At the DFT (r2SCAN) level, a bromine-on-oxygen substitution (BrO) (next to 4 Ta) in Ta₆Mg₃O₁₁ in No. 164 (1 in 22) shows a lattice constant a of 6.151 Å, a lattice constant c of 7.497 Å, a mean distance from the doped site to its 4 nearest neighbours of 2.492 Å and a change in volume per atom of 3.066 %. According to r2SCAN+rVV10, a neutral vacant silver site (VAg) (site 1 of 2) in AlAg₆Mg in No. 187 (24-atom cell) (remark: doubtful) has a density of states within about 0.4 eV of the Fermi level of 0.308 states/eV per atom. According to DFT (PBEsol), SnGe₄S₂Se₃(112̄0) in No. 160 (5.9 Å film) (remark: doubtful: the cells may differ in a second way, such as a distortion that only some of them made, so their differences needn't come from the stated change) has an electron affinity of 4.19 eV. According to DFT (r2SCAN), an antimony-on-titanium substitution (SbTi) in TiAg₂Cs₂S₄ in No. 132 (1 in 4) has a net spin moment of the cell of 1 μB and a largest spin moment on one atom of 0.160 μB. At the DFT (r2SCAN) level, a neutral vacant tungsten site (VW) (site 1 of 3) in W₃Nb₂TaC₃ in No. 156 (36-atom cell) shows a mean outward shift of the defect site's first shell of neighbours of 0.016 Å and a largest shift of a host atom of 0.093 Å. At the DFT (PBEsol) level, an yttrium-on-lutetium substitution (YLu) in pyrochlore lutetium stannate (1 in 8) shows a substitution energy of -0.36 eV. According to DFT (r2SCAN), Ag₂AuPt(112̄0) in No. 187 (4.2 Å film) (remark: doubtful) has a density of states within about 0.2 eV of the Fermi level of 0.553 states/eV per atom. According to DFT (PBEsol), a zinc-on-indium substitution (ZnIn) in SnInTi₄C₂ in No. 187 (1 in 4) has a density of states within about 0.4 eV of the Fermi level of 0.411 states/eV per atom.